Simulation summary

Within GLLB-SC, Ca2BiNbO6 (C2/m) is found to have an effective mass of electrons of 0.62 m0.
Within LAK, Ba₃ZrTi₂O₉ (Cmmm, orthorhombic) (under 6 GPa pressure) is found to have an effective mass of electrons of 0.73 m0.
Ag3AsS4 (Pmn21) was studied in HSE06 hybrid DFT, where its effective mass of electrons equals 0.21 m0.
Within r2SCAN meta-GGA, In₃Ga₄AlP₈ (Pm, monoclinic) is found to have an effective mass of electrons of 0.15 m0.
AgBi₃O₆ (P2/m, monoclinic) (at the lattice parameters of CuBi₃O₆) was studied in r2SCAN meta-GGA (remark: doubtful), where its effective mass of electrons equals 1.25 m0.
Within r2SCAN meta-GGA, TiWO₅ (C2/c, monoclinic) is found to have an effective mass of electrons of 0.68 m0.
Ba₂MnP₂O₈ (C2/m, monoclinic) (+1.6% (001) biaxial strain) was studied in HSE06 hybrid DFT, where its effective mass of electrons equals 0.87 m0.
Within GLLB-SC, chalcopyrite CuGaTe₂ (I4̄2d, tetragonal) (+0.5% [110] uniaxial strain) is found to have an effective mass of electrons of 0.07 m0.